DFT results

At the r²SCAN+rVV10 level, AgSe₄Sn₂Y (P2/m, no. 10) shows an energy above hull of 87 meV/atom, a cohesive energy of 4.02 eV/atom, a density of 6.12 g/cm³ and a formation energy with spin-orbit coupling of -0.860 eV/atom.

At the r²SCAN+rVV10 level, C₂OY₆ (C2/m, no. 12) shows a states at the Fermi level per eV per atom of its element (Y 4d) of 0.73, a states at the Fermi level per eV per atom of its element (C 2p) of 0.080 and a states at the Fermi level per eV per atom of its element (O 2p) of 0.021.

At the DFT (r2SCAN) level, NiPt₅ (P6̄2m, no. 189) shows a sizes of spin moments (with spin-orbit coupling, Ni) of 1.09 μB and a net spin moment (with spin-orbit coupling) of 2.47 μB per formula unit.

According to DFT (r2SCAN), CoCrKSe₃ (P2₁/m, no. 11) has an elastic constant (C11) of 38.3 GPa, an elastic constant (C12) of 16.6 GPa, an elastic constant (C13) of 18.9 GPa, an elastic constant (C22) of 87.4 GPa, an elastic constant (C23) of 11.1 GPa and an elastic constant (C33) of 62.0 GPa.